Calculations on the (010) surface plane of intermetallic Hf2CoAu [#11] (film thickness 8.3 Å) with HSEsol yield an electronic density of states near the Fermi level (within about 0.2 eV) of 0.542 states/eV per atom.

With vdW-DF-cx, we obtain for the (110) surface plane of intermetallic Zr2NbBi [#123] (film thickness 15.5 Å) an electronic density of states near the Fermi level (within about 0.2 eV) of 0.799 states/eV per atom.

With r2SCAN+SOC, we obtain for the (100) surface plane of zirconium titanium nitride (Zr2TiN) [#71] (film thickness 8.2 Å) an electronic density of states near the Fermi level (within about 0.2 eV) of 0.929 states/eV per atom.

With PBEsol, we obtain for the (110) surface plane of intermetallic TaRu2In [#225] (film thickness 8.9 Å) (remark: doubtful) an electronic density of states near the Fermi level (within about 0.2 eV) of 0.619 states/eV per atom.